compound & system & theory & remark & shortest distance from the molecule's Cl to the surface's Mo [Å] & shortest distance from the molecule's Mo to the surface's Mo [Å] & height of the precursor's Mo above the undisturbed layer's top heavy atom [Å] & net Bader charge of the adsorbed molecule [e] \\
\hline
Mo(110) (clean surface) & MoCl5 adsorbed on a full inhibitor layer of iodoethane (bound by EtI → C2H5* + I*; 2.6 per nm²), less one molecule per cell,, in-plane cell area 1.54 nm² & r²SCAN+rVV10 & the inhibitors move aside, over an unknown barrier & 2.43 & 2.63 & -0.4 & -1.87 \\